First-principles data

monoclinic Zn8S2Se3Te3 (Pm) by PBEsol => E_f -0.51 eV atom⁻¹
cubic Al7Fe16Y6 (Fm-3m) by PBE => E_f -0.23 eV atom⁻¹
trigonal Al2YSi2 (P-3m1) by r²SCAN (remark: doubtful: it includes the strain energy of another functional's geometry) => E_f -0.42 eV atom⁻¹
tetragonal CuNaS (P4/nmm) by r²SCAN => E_f -0.78 eV atom⁻¹